Computed values

Calculations on a Ga atom (bonded to 4 O; 3.57 Å from the defect) at an O vacancy holding one H (charge +1; as H on metal; the missing O was bonded to 3 In and 1 Zn; nearest metals Zn at 1.8 Å, In at 2.1 Å, In at 2.4 Å, In at 2.5 Å and Ga at 3.6 Å) in amorphous InGaZnO₄ with r2SCAN (remark: such values missed their lab check; a learned potential made the glass) yield a quadrupole interaction constant C_Q of the ⁷¹Ga nucleus of -12.5 MHz and a quadrupolar asymmetry parameter ηQ of 0.80.